First-principles data

At the HISS level, Br on O's site in monoclinic HfO2 (P21/c) (on the O site with 3 Hf neighbours at a mean 2.08 Å, net spin 0 μB at charge +5 and 1 μB at charge +4) (remark: it has rearranged away from the named sites; a lower electronic state was found; one charge is never the lowest (negative U); an unsure charge correction; such values missed their lab check) shows a vertical transition energy for radiative electron capture, initial charge state +5 of 3.44 eV.